Computed values

K₂Sr₂Co₂O₇ [P3̄1m] was studied in r2SCAN+U, where its theoretical least direct gap equals 1.99 eV.
Within DFT-PBE, Cs₄Au₄Hg [P3̄m1] is found to have a theoretical least direct gap of 2.54 eV.
Within r2SCANh, LuO(OH) [P2₁/m] is found to have a theoretical least direct gap of 5.37 eV and a density of 8.37 g/cm³.
LuAgOSe [Pcca] was studied in r2SCAN+D4, where its theoretical least direct gap equals 2.01 eV.
Within DFT-PBE, LiAlSiO4 [Pc] is found to have a theoretical least direct gap of 5.15 eV.
Within DFT-r2SCAN, La₃CrN₅ [I4/mcm] is found to have a theoretical least direct gap of 0.74 eV.
CsRb2Au3P2 [R-3m] was studied in DFT-HSE06, where its theoretical least direct gap equals 1.83 eV and its theoretical band gap with spin-orbit coupling equals 1.70 eV.
Within DFT-HSE06, ZrCl₄ [Pca2₁] is found to have a theoretical least direct gap of 4.85 eV.
HfMoO₄(TeO₃) [R3] was studied in DFT-HSE06, where its theoretical least direct gap equals 5.57 eV and its theoretical band gap with spin-orbit coupling equals 5.42 eV.
Sr₆Bi₂O₉ [P2] was studied in DFT-r2SCAN, where its theoretical least direct gap equals 3.27 eV.
Within r2SCAN+rVV10, TlScSb₂O₈ [Imm2] is found to have a theoretical least direct gap of 1.36 eV.
Within DFT-r2SCAN, Li₅CuO₄ [P1̄] (spin polarisation off) is found to have a theoretical least direct gap of 1.37 eV.
UO₂(OH) [Pna2₁] was studied in DFT-HSE06, where its theoretical least direct gap equals 3.72 eV.
Within DFT-HSE06, YAuTe₂ [Pnnm] is found to have a theoretical least direct gap of 2.01 eV.
CaHgI3 [P-31m] was studied in DFT-HSE06, where its theoretical least direct gap equals 1.39 eV.
Within DFT-HSE06, CdTcI₂Cl₄ [P1̄] is found to have a theoretical least direct gap of 0.99 eV.
Sc₂AlO₃N [R3m] was studied in DFT-HSE06, where its theoretical least direct gap equals 4.43 eV.
Gd₃ScO₆ [R3̄] was studied in DFT-r2SCAN, where its theoretical least direct gap equals 4.67 eV.
Within DFT-HSE06, Lu₂O₂Se [I4/mmm] is found to have a theoretical least direct gap of 3.26 eV.
BaBi₂F₈ [C2/m] was studied in DFT-HSE06, where its theoretical least direct gap equals 5.79 eV, its density equals 6.95 g/cm³ and its energy above competing phases equals 4 meV/atom.
BaS₂O₇ [C2] was studied in DFT-HSE06, where its theoretical least direct gap equals 7.03 eV, its density equals 3.57 g/cm³ and its energy above competing phases equals 43 meV/atom.
Within DFT-HSE06, Sb₂O₅ [C2/c] is found to have a theoretical least direct gap of 2.43 eV.
Within DFT-HSE06, RbLuHf₂O₆ [P3̄m1] is found to have a theoretical least direct gap of 5.72 eV.
Within DFT-HSE06, cubic fluoroperovskite NaBeF₃ is found to have a theoretical least direct gap of 10.86 eV.